Simulation summary

compound & system & method & remark & thermodynamically stable charge state with E_F at the valence band maximum of amorphous InGaZnO4 [e] & equilibrium charge state at E_F = E_C in a-InGaZnO4 [e] \\
\hline
V_O + NH near the interface of a-SiO2 on a-InGaZnO4 (model no. 2) & depth in a-InGaZnO4 = 1.3 Å, relative to interface 2 & HISS & one site in one model; shallow levels aren't counted; the passivant doesn't stay bonded at the defect; includes a wider rearrangement of the stack; its depth differs with its charge & 4 & 0.00 \\
H-decorated O vacancy near the interface of amorphous Al2O3 on amorphous InGaZnO4 & depth in a-InGaZnO4 = 0.2 Å, relative to interface 1 & TASK & one site in one model; shallow levels aren't counted; the passivant doesn't stay bonded at the defect; its depth differs with its charge & 3 & 1 \\